Computed values

compound	symmetry	functional	bulk modulus [GPa]
Er1 Ho6 S8	Fm-3m, No. 225	r²SCAN	91